{"compound": "PtSSe", "space_group": "Cm", "system": "ultrathin sheet, 1 layer", "method": "r2SCAN+D3(BJ)", "cleaving energy [J/m²]": 0.42}
{"compound": "CdZn2SSe2", "space_group": "I-4m2", "system": "neutral Zn_Cd, 30-atom cell, from the pure elements", "method": "HSE", "remark": "doubtful: it includes the strain energy of another functional's geometry", "formation energy E_f [eV]": -0.31}
{"compound": "Pb3CdSSe3", "system": "neutral Pb_Cd in a sheet, 32-atom cell", "method": "GGA-PBEsol", "remark": "doubtful", "ionization energy [eV]": 4.51}
{"compound": "HfTiNbSi6", "space_group": "Cm", "system": "neutral V_Si (next to 4 Hf, 4 Si and 1 Ti), 36-atom cell", "method": "LDA", "DOS within ~0.4 eV of EF [states/eV per atom]": 0.609}
{"compound": "Na3BrI2", "space_group": "Immm", "system": "neutral V_Na (site 2 of 2), 30-atom cell", "method": "M11", "remark": "doubtful", "net magnetic moment of the simulation cell (spin only) [Bohr magnetons]": 1}
{"compound": "Mg3S2Se", "space_group": "Cc", "method": "r²SCAN", "calculated largest energy gap near the Fermi level [eV]": 3.742, "calculated ε(lowest unoccupied) − ε(highest occupied) [eV]": 3.742}
{"compound": "(11-20)-oriented Sr6Pt2Au surface", "space_group": "P-31m", "system": "11.1 Å film", "method": "r2SCAN+SOC", "remark": "doubtful: it includes the strain energy of another functional's geometry", "γ_surf [J/m²]": 0.62}
{"compound": "(010)-oriented Co2PtNi3 surface", "space_group": "Amm2", "system": "7.7 Å film", "method": "HSEsol", "remark": "doubtful: the run may have ended in a false, metastable or unconverged electronic or spin state", "net magnetization [μ_B/atom]": 1.18}